{"formula": "tetragonal ScRh2IrB", "sg": "P4/mmm, No. 123", "xc": "r2SCAN", "imaginary part of the dielectric constant due to interband transitions at 3 eV": 20, "imaginary part of the dielectric constant due to interband transitions at 5 eV": 10}
{"formula": "rhombohedral La3Ni7Ga2", "sg": "R-3m, No. 166", "xc": "r2SCAN", "elastic modulus c11 [GPa]": 164, "elastic modulus c12 [GPa]": 80.5, "elastic modulus c13 [GPa]": 83.2, "elastic modulus c33 [GPa]": 191, "elastic modulus c44 [GPa]": 42.7, "elastic modulus c14 [GPa]": 12.3}
{"formula": "tetragonal LaScCo4B4", "sg": "P4/mmm, No. 123", "xc": "r2SCAN", "Bader partial charge averaged over La sites [e]": 1.51, "Bader partial charge averaged over Sc sites [e]": 1.69, "Bader partial charge averaged over Co sites [e]": -0.19, "Bader partial charge averaged over B sites [e]": -0.61}
{"formula": "rhombohedral CsNa2CeI6", "sg": "R3, No. 146", "xc": "r2SCAN+U", "average atomic basin volume of cesium from Bader analysis [Å³]": 42.0, "average atomic basin volume of sodium from Bader analysis [Å³]": 10.8, "average atomic basin volume of cerium from Bader analysis [Å³]": 23.1, "average atomic basin volume of iodine from Bader analysis [Å³]": 58.8}
{"formula": "36H-SiC", "xc": "r2SCAN", "elastic modulus c11 [GPa]": 523, "elastic modulus c12 [GPa]": 110, "elastic modulus c13 [GPa]": 51.7, "elastic modulus c33 [GPa]": 575, "elastic modulus c44 [GPa]": 175, "elastic modulus c14 [GPa]": -0.1}
{"formula": "orthorhombic Ba3In2Sb4", "sg": "Pnnm, No. 58", "xc": "r2SCAN+rVV10 shifted to the HSE06 gap", "long-wavelength refractive index": 3.48, "high-frequency relative permittivity": 12.1, "refractive index at 589 nm": 4.07, "long-wavelength refractive-index anisotropy": 0.285, "birefringence at 589 nm": 0.410, "direct absorption onset at α = 1 μm⁻¹ [eV]": 0.62}
{"formula": "monoclinic Rb2Cr2O7", "sg": "P21/c, No. 14", "xc": "r2SCAN", "occupation n_4p per Rb atom": 6.0, "rubidium 4p band centre (filled states only, valence band top at zero) [eV]": -7.84, "occupation n_3d per Cr atom": 3.9, "chromium 3d band centre (filled states only, valence band top at zero) [eV]": -3.32, "occupation n_2p per O atom": 4.7, "oxygen 2p band centre (filled states only, valence band top at zero) [eV]": -1.82}
{"formula": "Y2SiO4Se", "sg": "Pbcm", "xc": "r2SCAN", "occupation n_4d per Y atom": 1.2, "yttrium 4d band centre (filled states only, valence band top at zero) [eV]": -4.64, "occupation n_3p per Si atom": 0.9, "silicon 3p band centre (filled states only, valence band top at zero) [eV]": -6.90, "occupation n_2p per O atom": 5.0, "oxygen 2p band centre (filled states only, valence band top at zero) [eV]": -5.31}
{"formula": "C6H7ClN2O3", "sg": "P21/c", "xc": "r2SCAN", "r²SCAN energy gap without spin-orbit interaction [eV]": 2.16}
{"formula": "monoclinic MnCo5", "sg": "C2/m, No. 12", "xc": "r2SCAN", "main component Vzz of the EFG tensor at Mn [×10²¹ V/m²]": -0.74, "Mn-site field-gradient asymmetry parameter": 0.64, "magnitude of the Mn quadrupole coupling constant [MHz]": 5.89, "highest NQR transition frequency for Mn [MHz]": 1.65}
{"formula": "GaZrTe", "sg": "P4/nmm", "xc": "r2SCAN", "Bader partial charge averaged over Ga sites [e]": -0.53, "Bader partial charge averaged over Zr sites [e]": 1.48, "Bader partial charge averaged over Te sites [e]": -0.95}
{"formula": "rhombohedral W2Cr3Si", "sg": "R-3m, No. 166", "xc": "r2SCAN", "mean Cr spin magnetic moment including the spin polarization it induces [μ_B]": 0.49}
{"formula": "IrPt", "sg": "R-3m", "xc": "r2SCAN", "volume-normalized absorption cross section of a small nanosphere in water (400–700 nm) [μm²/μm³]": 8.4, "volume-normalized absorption cross section of a small nanosphere in water (700–1350 nm) [μm²/μm³]": 1.5}
{"formula": "α-Li2MnSnS4", "xc": "r2SCAN", "Sn–S nearest-neighbor distance [angstrom]": 2.40, "Mn–S nearest-neighbor distance [angstrom]": 2.41, "Li–S nearest-neighbor distance [angstrom]": 2.42}
{"formula": "triclinic Fe2Ti3V(PO4)6", "sg": "P1, No. 1", "xc": "HSE06", "calculated band-gap energy [eV]": 1.58}
{"formula": "tetragonal NbCoAuZn", "sg": "P4mm, No. 99", "xc": "r2SCAN", "ΔEf [eV atom⁻¹]": -0.16}